Within SG4, Cr on the Ti site (Cr_Ti) in tetragonal silver copper titanium sulfide Ag₂CuTiS₄ in I4̄2m (1/4 substitution) is found to have a density of states within about 0.4 eV of the Fermi energy of 0.473 states/eV per atom.

Mo on the W site (Mo_W) in cubic WIr₃ intermetallic in Pm3̄m (1/8 substitution) was studied in vdW-DF3-opt2 (remark: doubtful: it includes the strain energy of another functional's geometry), where its substitutional energy equals 0.00 eV.

tetragonal NaRb₅O₂Te in P4/mmm was studied in N12-SX, where its theoretical largest energy gap near the Fermi level equals 1.757 eV and its theoretical E_LUMO − E_HOMO equals 1.757 eV.

PbCdOCl2 in P21/c was studied in HSE, where its smallest interatomic separation equals 2.221 Å.

The (11-20) surface of Co3AgCu3 in R3m (6.4 Å film) was studied in r²SCAN, where its magnetic moment equals 0.81 Bohr magnetons per atom.

Within r²SCAN, a neutral missing In atom (v_In) (site 1 of 2) in tetragonal ordered YIn₁.₅Al₁.₅N₄ in P4̄ (32-site supercell, all Δμ = 0 relative to the elemental phases) is found to have a defect formation enthalpy ΔH_f of 4.73 eV.

The (110) surface of Co2Pt2NiAl in P4mm (5.7 Å film) was studied in GGA-PBEsol, where its magnetic moment equals 0.66 Bohr magnetons per atom.

Within MACE-MPA-0 (machine-learned potential), tetragonal CrInCs₂I₂Cl₄ in I4/mmm is found to have a formation energy of -1.37 eV per atom.

A neutral Ge vacancy in SnSi3C2Ge2 in C2 (32-atom cell, from the pure elements) was studied in r2SCAN+D3(BJ)+SOC (remark: doubtful: it includes the strain energy of another functional's geometry), where its defect formation enthalpy ΔH_f equals 2.45 eV.

A (110) film of Mn2Fe3Co2 (about 11 Å thick (on the ordered crystal's own axes), with Ni for the outermost Co) was studied in EV93, where its magnetic moment equals 1.94 Bohr magnetons per atom.

Within PET-OMat-S (machine-learned potential), rhombohedral BaMgAgGa intermetallic in R3m (remark: without LO-TO splitting) is found to have a maximum zone-center phonon frequency (no LO-TO splitting) of 255 cm^-1.

Within HSE, the (101̄0) face of hexagonal Hf₆ZnSn₂ intermetallic in P6̄2m (film thickness 6.6 Å) is found to have an electron work function of 3.89 eV.